Calculated properties

| formula | symmetry | case | method | remark | result |
|---|---|---|---|---|---|
| AlAuHf | F-43m | neutral Au vacancy, 48-site supercell | r2SCAN | - | mean radial shift ⟨Δr⟩ of the defect's first neighbours (negative if inward) -0.141 Å; largest host-atom relaxation distance 0.355 Å |
| GaInAsSb | P-4m2 | neutral Ga antisite on the In site, 32-site supercell | r2SCAN | - | mean radial shift ⟨Δr⟩ of the defect's first neighbours (negative if inward) -0.132 Å; largest host-atom relaxation distance 0.144 Å |
| tetragonal rubidium hexaiodotellurate | - | neutral I vacancy (5-fold site), 36-site supercell | r2SCAN | - | mean radial shift ⟨Δr⟩ of the defect's first neighbours (negative if inward) -0.170 Å; largest host-atom relaxation distance 0.244 Å |
| Tl2Cr2PbO8 | R-3m | neutral Cr vacancy, 26-atom cell | r2SCAN | - | mean radial shift ⟨Δr⟩ of the defect's first neighbours (negative if inward) -0.561 Å; largest host-atom relaxation distance 1.392 Å |
| InGa4NAs4 | R3m | neutral Ga vacancy (site 1 of 4), 40-atom cell | r2SCAN | - | mean radial shift ⟨Δr⟩ of the defect's first neighbours (negative if inward) -0.224 Å; largest host-atom relaxation distance 0.260 Å |
| Ta3Nb5P8 | P1 | neutral Ta vacancy (site 1 of 2), 32-atom cell | r2SCAN | - | mean radial shift ⟨Δr⟩ of the defect's first neighbours (negative if inward) -0.012 Å; largest host-atom relaxation distance 0.074 Å |
| Sn3WS4Se4 | Cm | neutral S vacancy (site 2 of 3), 24-site supercell | r2SCAN | doubtful: the result may have an error that comes from the set-up or the analysis | mean radial shift ⟨Δr⟩ of the defect's first neighbours (negative if inward) 0.685 Å |
| Al3Ga3AsSb5 | Pm | neutral Ga vacancy (site 3 of 3), 24-site supercell | PBEsol | - | mean radial shift ⟨Δr⟩ of the defect's first neighbours (negative if inward) -0.317 Å; largest host-atom relaxation distance 0.359 Å |
| MnYGe | Pnma | neutral Mn vacancy, 24-site supercell | r2SCAN | - | mean radial shift ⟨Δr⟩ of the defect's first neighbours (negative if inward) 0.069 Å; largest host-atom relaxation distance 0.199 Å |
| Zn4Mg3O7 | C2/m | neutral Zn antisite on the Mg site (site 1 of 2), 28-site supercell | r2SCAN | - | mean radial shift ⟨Δr⟩ of the defect's first neighbours (negative if inward) 0.023 Å; largest host-atom relaxation distance 0.026 Å |
| CaSrSSe | R3m | neutral Ca vacancy, 28-site supercell | r2SCAN | - | mean radial shift ⟨Δr⟩ of the defect's first neighbours (negative if inward) 0.123 Å; largest host-atom relaxation distance 0.186 Å |
| MoW2Te6 | P3m1 | neutral Te vacancy (site 6 of 6), 36-site supercell | r2SCAN+rVV10 | doubtful: the k-mesh, or the interpolation on it, may be too coarse | mean radial shift ⟨Δr⟩ of the defect's first neighbours (negative if inward) -0.347 Å; largest host-atom relaxation distance 0.392 Å |
| Rh2Mg2Sr | P4/mbm | neutral Sr vacancy, 30-site supercell | r2SCAN | - | mean radial shift ⟨Δr⟩ of the defect's first neighbours (negative if inward) -0.118 Å; largest host-atom relaxation distance 0.757 Å |
| Cd5Zn3Se8 | Cm | neutral Cd-on-Zn antisite (site 1 of 3), 32-atom cell | r2SCAN | - | mean radial shift ⟨Δr⟩ of the defect's first neighbours (negative if inward) 0.139 Å; largest host-atom relaxation distance 0.178 Å |
| CdZn3S2Te2 | Pm | neutral S vacancy (next to 2 Cd and 2 Zn), 32-atom cell | r2SCAN | - | mean radial shift ⟨Δr⟩ of the defect's first neighbours (negative if inward) -0.202 Å; largest host-atom relaxation distance 0.688 Å |
| ZnCo2Zr | P4/mmm | neutral Co vacancy, 32-site supercell | r2SCAN | - | mean radial shift ⟨Δr⟩ of the defect's first neighbours (negative if inward) 0.004 Å; largest host-atom relaxation distance 0.063 Å |
| Cs2TlMnCl6 | Fm-3m | neutral Cl vacancy, 40-atom cell | r2SCAN | - | mean radial shift ⟨Δr⟩ of the defect's first neighbours (negative if inward) 0.233 Å; largest host-atom relaxation distance 0.280 Å |
| Y3Co3In | Cmcm | neutral Co-on-In antisite, 42-atom cell | r2SCAN | - | mean radial shift ⟨Δr⟩ of the defect's first neighbours (negative if inward) -0.363 Å; largest host-atom relaxation distance 0.425 Å |
| 312 MAX phase Hf3C2Sn | - | neutral Sn vacancy, 36-site supercell | r2SCAN | - | mean radial shift ⟨Δr⟩ of the defect's first neighbours (negative if inward) -0.001 Å; largest host-atom relaxation distance 0.051 Å |
| CuNiZr4 | P4/mcc | neutral Zr vacancy, 24-site supercell | r2SCAN | - | mean radial shift ⟨Δr⟩ of the defect's first neighbours (negative if inward) -0.091 Å; largest host-atom relaxation distance 1.237 Å |
| Nb2PdS6 | C2/m | neutral Pd antisite on the S site (site 2 of 3), 27-site supercell | r2SCAN+rVV10 | - | mean radial shift ⟨Δr⟩ of the defect's first neighbours (negative if inward) 0.026 Å; largest host-atom relaxation distance 0.165 Å |
| CdCsCl2Br | P4/mmm | neutral Cs vacancy, 40-site supercell | r2SCAN | - | mean radial shift ⟨Δr⟩ of the defect's first neighbours (negative if inward) 0.086 Å; largest host-atom relaxation distance 0.160 Å |
| Pd6La2B | P-3m1 | neutral Pd antisite on the La site, 27-site supercell | r2SCAN | - | mean radial shift ⟨Δr⟩ of the defect's first neighbours (negative if inward) -0.088 Å; largest host-atom relaxation distance 0.257 Å |
| Ti3HfSi2C6 | P3m1 | neutral C vacancy (site 4 of 6), 48-site supercell | r2SCAN | - | mean radial shift ⟨Δr⟩ of the defect's first neighbours (negative if inward) -0.002 Å; largest host-atom relaxation distance 0.123 Å |